Calculations on orthorhombic AlCoRhNi (Pmmm, orthorhombic) with AM05+SOC (remark: doubtful: it includes the strain energy of another functional's geometry) yield a mixing energy relative to AlCo2Ni and AlRh2Ni in the P4/mmm structure of 43.60 meV atom⁻¹.